DFT results

- Al on Si's site with added H near the interface of nitrided SiO2 on the polar faces of 4H-SiC, 3.1 Å into the 4H-SiC from interface 1, the Si face, (0001), of 4H-SiC against nitrided SiO2: HISS (remark: one site in one model; not checked against measurements) energy change on passivation with the atomic chemical potential set by H2 molecules and the Fermi level at the center of the 4H-SiC bandgap (negative if energy is released) 0.28 eV
- missing O atom with H added, near the boundary of amorphous SiO2 on amorphous InGaZnO4 (model 2), 6.4 Å from interface 2 on the amorphous InGaZnO4 side: HSE (remark: one site in one model; includes a wider rearrangement of the stack; a lower structure may be missing; the passivant doesn't stay bonded at the defect; not checked against measurements) ΔE_pass relative to H2 molecules, E_F at mid-gap of a-InGaZnO4 (negative = exothermic) -1.83 eV
- Sn on Ga's site with added H near the interface of amorphous HfO2 on amorphous InGa3Zn2O8, 6.3 Å into the amorphous InGa3Zn2O8 from interface 1: r²SCAN (remark: one site in one model; not checked against measurements) ΔE_pass relative to H2 molecules, E_F at mid-gap of a-InGa3Zn2O8 (negative = exothermic) -1.43 eV
- V_O with 2 added H near the a-Al2O3/a-InGaZn4O7 interface, 0.7 Å from interface 1 on the amorphous Al2O3 side: HISS (remark: one site in one model; includes a wider rearrangement of the stack; a lower structure may be missing; the passivant doesn't stay bonded at the defect; not checked against measurements) ΔE_pass relative to H2 molecules, E_F at mid-gap of a-InGaZn4O7 (negative = exothermic) -3.57 eV